First-principles data

Calculations on KNb₁₃O₃₃ (P1) with DFT-HSE06 yield a calculated bandgap energy of 3.5 eV. With DFT-r2SCAN, we obtain for Ir₃LaNi₂ (Cm) (remark: the magnetic order is undecided) a net magnetization of 0.2 Bohr magnetons per atom. Calculations on the (11-26) facet of NASICON-type NaO₁₂P₃Sn₂ (R-3) with DFT-r2SCAN (remark: perhaps lowered by a distortion) yield a γ_surf of 1.2 J m⁻². Calculations on BaSe₃Ti (Cmc2₁) with DFT-r2SCAN yield a ΔHf of -1.8 eV per atom. With r2SCAN+rVV10, we obtain for CdH₂O₄Pt (P2₁/c) a modulus of rigidity (G) of 61 GPa and a Young's modulus E of 163 GPa. With r2SCAN+U, we obtain for VP2O7 (I212121) a net magnetization of 0.0 Bohr magnetons per atom. Calculations on the (100) facet of Mn₂O₁₄P₄Si (C2/c) with r2SCAN+U yield a γ_surf of 0.8 J m⁻². With HSE06, of the electrons alone, at long wavelengths, we obtain for AlGaGdLuO₆ (P2₁) a birefringence of 0.028 and a refractive index of 1.980. Calculations on PbSrTe₂ (I4₁/amd) with r2SCAN+rVV10 yield a modulus of rigidity (G) of 23 GPa and a Young's modulus E of 57 GPa. Calculations on BiC₆Hf₈HgZn₂ (P2₁/m) with DFT-r2SCAN yield an incompressibility of 147 GPa. With DFT-r2SCAN, we obtain for Zn20W6ON24Te (P3) an incompressibility of 152 GPa. Calculations on Ga₅O₇ (Pc) with DFT-HSE06 yield a calculated bandgap energy of 3.7 eV.